formula	theory	remark	BDE at 0 K [eV]
dissociation of AlO2 into AlO and O in the gas phase	ωB97M-V//ωB97X-D3(BJ)	not checked against measurements	3.81
gas-phase dissociation PMe2 → PMe + CH3	B2GP-PLYP-D3(BJ)//ωB97X-D3(BJ)	not checked against measurements	2.81
the gas-phase dissociation B(OEt)3 → B(OEt)2 + OEt	r²SCAN-D4//ωB97X-D3(BJ)	not checked against measurements; a structure keeps a stray imaginary mode	5.39
the gas-phase dissociation SbCl2(NHMe) → SbCl(NHMe) + Cl	r²SCAN-D4//ωB97X-D3(BJ)	not checked against measurements	3.51
gas-phase dissociation SnMeBr → SnMe + Br	CCSD(T)//ωB97X-D3(BJ)	not checked against measurements	3.41
dissociation of CuF(OH) into Cu(OH) and F in the gas phase	r²SCAN-D4//ωB97X-D3(BJ)	not checked against measurements; the double hybrid and the other functionals disagree	4.35
dissociation of WHF2 into WHF and F in the gas phase	B2GP-PLYP-D3(BJ)//ωB97X-D3(BJ)	not checked against measurements; a ground state's spin is unsure	5.91
cleavage of the SnF2(NH2)–NH2 bond in gas-phase SnF2(NH2)2	PBE0-D3(BJ)//ωB97X-D3(BJ)	not checked against measurements	2.93
cleavage of the BO–OH bond in gas-phase BO(OH)	B2GP-PLYP-D3(BJ)//ωB97X-D3(BJ)	not checked against measurements	6.09
gas-phase dissociation B(CH2Ph)Cl2 → B(CH2Ph)Cl + Cl	ωB97M-V//ωB97X-D3(BJ)	not checked against measurements	5.30
gas-phase dissociation Ir(MeCp)(C2H4) → Ir(C2H4) + MeCp	B2GP-PLYP-D3(BJ)//ωB97X-D3(BJ)	not checked against measurements	4.14
gas-phase dissociation InH2(OiPr) → InH(OiPr) + H	PBE0-D3(BJ)//ωB97X-D3(BJ)	not checked against measurements	2.78